DFT results

CF3C(O)CC(CF3)O(ads) → CF2C(O)CC(CF3)O(ads) + F(ads) on the Rh(211) surface / optB88-vdW//rev-vdW-DF2 (remark: the same calculation in rev-vdW-DF2 missed its lab check) / barrier height from the adsorbed reactant to the transition state 0.75 eV
Ru(0001), with a quarter layer of O in hcp hollows (2×2), intact adsorbed Al(NMe2)3, coverage 0.99 per nm² / r2SCAN on r2SCAN+rVV10 geometries / work function of the adsorbate-covered surface 4.12 eV
Al0.75Sc0.25N in the flat-layer P6_3/mmc-type hexagonal structure (planarity imposed), 8.33% of cation sites occupied by Ga, on a wurtzite-phase (0001) template at -2% epitaxial strain, single quasirandom Al32Sc12Ga4N48 supercell / r2SCAN+rVV10 / cell volume divided by the number of cation sites 20.00 Å^3 / c/a lattice parameter ratio 1.465 / average in-plane normal stress, (σ_1 + σ_2)/2, tension positive -42.2 GPa
amorphous SiO2 with 4.1 OH/nm², bis(ethylcyclopentadienyl)ruthenium adsorbed on a full inhibitor layer of (dimethylamino)trimethylsilane (bound by SiMe3(NMe2) + H* → SiC3H9* + C2H7N; 2.8 per nm²), less one molecule per cell,, 1.45 nm² supercell, gas pressure 10 Pa / transition-state theory on optB88-vdW//r2SCAN+rVV10 (remark: not checked against measurements; one patch of a glass that a learned potential made; the slab has a lower form; with estimated vibrations) / log10(θ) at adsorption-desorption equilibrium for the intact molecule, 250 °C, reactions ignored -5.2
electron-impact cracking of OsO2Cl2 gas to OsOCl2⁺ + O + 2e⁻ / r2SCAN-D4//ωB97X-D3(BJ) (remark: not checked against measurements) / thermochemical reaction threshold ΔE(0 K) 13.97 eV
Si–O bond cleavage in SiH(OH)2–OSiH3 (HSQ cluster model) by HF2⁻ in aqueous solution, microsolvated by 3 extra waters, 1 mol/L etchant, associative route / r2SCAN-D4/SMD//B3LYP-D4 (remark: this method missed its lab check; the change with temperature is unreliable) / base-10 logarithm of the per-bond Eyring rate in s⁻¹ at 80 °C and an etchant concentration of 1 mol L⁻¹ 6.8
gas-phase protolysis WOCl4 + (CH3)2NNH2 → WO(CH3N(CH3)NH)Cl3 + HCl / ωB97M-V//ωB97X-D3(BJ) / Eckart tunneling correction factor for the highest transition state at 100 °C 1 / Eckart tunneling correction factor for the highest transition state at 200 °C 1 / Eckart tunneling correction factor for the highest transition state at 300 °C 1 / Eckart tunneling correction factor for the highest transition state at 400 °C 1
bare (0001) surface of α-Al2O3, N atom (bonded to H, C and Si, and to Al of the surface; one of 2 alike) of intact adsorbed SiH2(NHtBu)2, coverage = 0.73/nm2 / PBEsol ΔSCF on r2SCAN+rVV10 geometries (remark: its lab check passed, but had no case like this; partly dissociated, with a bond stretched by over 18%; a bond of the surface opens) / N 1s binding energy (referenced to the vacuum level of the adsorbate-free surface, calibrated to one measured line) 403.55 eV
gas-phase ion-pair dissociation e⁻ + TiCl3(NSi2H6) → TiCl2(NSi2H6)⁺ (rearranged) + Cl⁻ + e⁻ / ωB97M-V//ωB97X-D3(BJ) (remark: not checked against measurements) / thermochemical reaction threshold ΔE(0 K) 7.77 eV
β-Si3N4, Sb at the Si position (Sb_Si), q = -1, Sb relaxed off-site to a vacancy–interstitial-like geometry, no electron–phonon scattering, defect density 1e20 cm⁻³ / PBEsol (partly with r2SCAN force constants) + T-matrix and Boltzmann transport (remark: the same calculation in r2SCAN missed its lab check on dopants that give free carriers; the defect's scattering is probably a little low; this method makes the pure crystal's conductivity far too high) / 300 K lattice thermal conductivity k_⊥c 43.0 W/m·K / κ_L ∥ c at 300 K 76.4 W/m·K
gas-phase dissociation Mo(NtBu)2Me2⁻ → Mo(NtBu)2Me⁻ + CH3 / ωB97M-V//ωB97X-D3(BJ) (remark: not checked against measurements; a ground state's spin is unsure) / D(0 K) 2.64 eV
the gas-phase reaction Cu(thd)2 + HF → CuF(thd) + Hthd, thd: 2,2,6,6-tetramethyl-3,5-heptanedionato / transition-state theory on PBE0-D3(BJ)//ωB97M-V (remark: not checked against measurements; the saddle lies below the separated products; the barrier from the reactants' complex may be much higher) / lg(k′/s⁻¹) at 200 °C and 100 Pa coreactant partial pressure, pseudo-first-order 2.1 / lg(k′/s⁻¹) at 300 °C and 100 Pa coreactant partial pressure, pseudo-first-order 2.2 / lg(k′/s⁻¹) at 400 °C and 100 Pa coreactant partial pressure, pseudo-first-order 2.4
the aqueous cleavage of the Si-N bond of Si(OH)3-NH2 (a cluster model of silicon nitride) by water, 6 further explicit waters, in pure water, associative path / ωB97M-V/SMD//B3LYP-D4 (remark: this method missed its lab check) / ΔG of the product complex vs. separated reactants (25 °C) -34.8 kJ/mol
a-In–Ga–Zn–O with cation ratio In:Ga:Zn = 1:1:2, In atom (with a share of the trapped electrons; neighbours O at 2.10, 2.14, 2.20 and 2.43 Å; nearest metal Zn at 2.76 Å; 3.35 Å from the defect) at an O vacancy holding one H (charge -1; as H on metal; the missing O was bonded to 1 In, 1 Ga and 2 Zn; nearest metals Zn at 1.9 Å, Zn at 1.9 Å, In at 2.5 Å, Ga at 2.9 Å and In at 3.4 Å) / r2SCAN meta-GGA (remark: a learned potential made the glass; it may ionize in a larger cell; metals trap two of the electrons, and in HSE06 such forms are almost never as stable as charge +1; includes a lasting rearrangement of the glass) / number of s electrons gained within the atom's sphere on introducing the defect 0.17
cubic AlRu [Pm-3m, #221], Ni_Ru at the (110) APB, fault vector 1/2[1-11], slid laterally off the ideal configuration / r2SCAN meta-GGA / nearest-neighbor distance of Ni on the site nearest the fault plane 2.547 Å / distance between Ni and its closest neighboring atom, far from the fault 2.582 Å / defect relaxation volume away from the fault, in the bulk-like region -2.6 Å^3
gas-phase DEA reaction TiFCl3 + e⁻ → TiCl3⁻ + F / ωB97M-V//ωB97X-D3(BJ) (remark: not checked against measurements; unsure, as CCSD(T) disagrees) / thermochemical reaction threshold ΔE(0 K) 3.08 eV
the aqueous reaction HCl + Zn(OH)(OGa(OH)2(H2O))(H2O)2 → GaCl(OH)2(H2O) + Zn(OH)2(H2O)2, undissociated molecules at 1 mol/L in pure water, no explicit solvent / PBE0-D3(BJ)/SMD//B3LYP-D4 (remark: checked against only a few measurements) / change in Gibbs energy on reaction at 25 °C 2.3 kJ/mol
bare Cu(111), O atom (in NO; bonded to N) of reacted FNO (split into F (on Cu) and NO (on Cu)), coverage 1.14 per nm² / PBEsol ΔSCF on r2SCAN+rVV10 geometries (remark: its lab check passed, but had no case like this; other products may be lower) / O 1s BE (vs. E_F, one-point calibration to experiment) 530.76 eV
the gas-phase dissociative ionization e⁻ + Al(nPr)Cl → AlCl + nPr⁺ (rearranged) + 2 e⁻ / ωB97M-V//ωB97X-D3(BJ) (remark: not checked against measurements) / thermochemical reaction threshold ΔE(0 K) 8.23 eV
amorphous oxide of In and Ga in the atomic ratio 1:1, O atom (bonded to 2 In and 1 Ga; 2.94 Å from the defect) at an O vacancy (charge +2; the missing O was bonded to 2 In and 1 Ga; nearest metals In at 2.2 Å, In at 2.4 Å, Ga at 2.8 Å, Ga at 3.1 Å and Ga at 3.4 Å) / HSE06 on r2SCAN geometries (remark: such values missed their lab check; a learned potential made the glass; includes a lasting rearrangement of the glass) / oxygen-17 quadrupolar coupling C_Q 6.34 MHz
an isolated pair of neutral Cl and Re atoms, lowest electronic state found, relative to the separate atoms / scalar-relativistic PBE0 (remark: not checked against measurements) / two-body interaction energy at 0.3 Å separation 7426.2 eV / two-body interaction energy at 0.35 Å separation 4967.4 eV / two-body interaction energy at 0.4 Å separation 3434.8 eV / two-body interaction energy at 0.45 Å separation 2418.8 eV / two-body interaction energy at 0.5 Å separation 1736.4 eV / two-body interaction energy at 0.6 Å separation 957.0 eV
unsupported 10-cation-layer slab model of the rutile (P42/mnm) TiO2 (001) surface, 2 by 2 cell, each surface having taken up 4 HCl for every 84 Å² / r2SCAN+rVV10 (remark: not checked against measurements) / surface stress f_xx (x along the 9.17 Å cell edge, tensile > 0) -1.58 N/m / surface stress perpendicular to the 9.17 Å cell edge (tensile positive) -1.59 N/m / surface shear stress magnitude along the 9.17 Å cell vector 0.03 N/m
ZrO2 + 25 at.% Ce (cation basis), orthorhombic Pbca, antipolar, stress-free, Zr24Ce8O64 SQS supercell, one configuration / DFT-LDA / smallest pseudocubic lattice constant 5.117 Å / intermediate pseudocubic lattice parameter 5.140 Å / long-axis lattice parameter of the pseudocubic cell 5.260 Å
cubic ZnTe [F-43m, #216], embedded four-layer slab with hexagonal stacking on (111), upper and lower faces combined / PBEsol on r2SCAN geometries / electron potential-energy step across the fault, towards the cation face -0.044 eV
elementary step Mo(NH3)Cl4* → Mo(NH3)Cl3* + Cl* on β-Mo2N(001) (Mo/N termination) / rev-vdW-DF2 / d(Mo–Cl) at the transition state for the bond being cleaved 2.93 Å / imaginary frequency of the transition state (magnitude, rigid slab) 108 cm^-1 / transition-state net Bader charge of the adsorbate -1.27 e / ΔZPE‡ (forward) -0.02 eV
monoclinic Al7BN8 [Cm, #8], C at the N position (C_N), ordered alloy, 2a site coordinated by 1 B and 3 Al at an average distance of 1.83 Å / r2SCAN with HSE06 band edges (remark: an unsure finite-size correction; the host's gap may be too narrow; this method missed its lab check) / ε(+3/+2) − E_v 0.67 eV / E_c − ε(+3/+2) 4.41 eV
bare GaAs(110), band of the Hf-Cl stretch of Cl bonded to Hf (the lower in wavenumber of 2 such; 2 modes per cell) at the reacting site after the step HfCl4 → HfCl3* + Cl*, 1.4 nm² supercell / DFT (PBEsol) (remark: not checked against measurements; the product may have lower forms) / infrared band strength per cell for out-of-plane polarisation 0.4 km/mol
*AlH(CH3)2F → *Al(CH3)2F + *H on the Al/Ir-terminated IrAl(110) facet / optB88-vdW//rev-vdW-DF2 (remark: this method puts whole depositions too far uphill; a bond is so stretched that an adsorbate may be little more than its pieces) / energy change of the surface reaction, each species adsorbed on its own -0.09 eV
the gas-phase dissociative electron attachment e⁻ + ZrOCl → ZrCl⁻ + O / ωB97M-V//ωB97X-D3(BJ) (remark: not checked against measurements) / thermochemical reaction threshold ΔE(0 K) 6.65 eV
low-density non-crystalline InGaZnO4 (mass density 5.24 g/cm³), O atom (bonded to 1 In, 1 Ga and 2 Zn at 1.87 to 2.24 Å), defect-free, melt-quenched sample 8 / r2SCAN meta-GGA (remark: such values missed their lab check; a learned potential made the glass) / oxygen-17 quadrupolar coupling C_Q -2.53 MHz / η_Q 0.23
Si, C–Sn defect pair (C_i–Sn_Si), charge +1, spin 1/2, about Cs symmetry, nucleus: Si with 1 C at 1.83 Å, 3 Si at 2.33 to 2.65 Å and 1 Sn at 2.70 Å, 1.83 Å from the atom with the most spin / DD-PBE0 on HSE06 geometries (remark: sensitive to the k-mesh) / net spin within the atom's Voronoi cell 0.018 electrons
cubic BAs [F-43m], vacancy of As next to a vacancy of B, in its lowest form at each charge / HSE06 hybrid DFT (remark: not checked against measurements) / change in defect formation energy at -1.5% volumetric strain under hydrostatic deformation, charge state 0 -86 meV / change in defect formation energy at +1.5% volumetric strain under hydrostatic deformation, charge state 0 61 meV / formation energy shift for q = 0 under -2% in-plane biaxial strain on (001), energetically preferred orientation -280 meV / formation energy shift for q = 0 under +2% in-plane biaxial strain on (001), energetically preferred orientation 29 meV / E_form(ε = -1%) − E_form(ε = 0), uniaxial σ ∥ [110], q = 0, lowest-energy orientation -91 meV / E_form(ε = +1%) − E_form(ε = 0), uniaxial σ ∥ [110], q = 0, lowest-energy orientation -6 meV